DFT results

Calculations on Te on Si's site next to Te on Si's site in diamond cubic Si (Fd-3m) (charge 0, atom: Si with 3 Si at 2.33 to 2.34 Å and 1 Te at 2.58 Å, 2.6 Å from the defect) with r2SCAN ΔSCF (remark: such values missed their lab check; one k-point can split like atoms by about 0.3 eV; the frozen core may make Si's shifts 10 to 20% too large) yield an initial-state Si 2p binding-energy shift with respect to the pristine crystal of 0.68 eV.